{"formula": "B(CF₃)₃ → B(CF₃)₂ + CF₃ (gas phase)", "xc": "B2GP-PLYP-D3(BJ)//ωB97X-D3(BJ)", "remark": "not checked against measurements", "bond dissociation energy at 0 K [eV]": 4.22}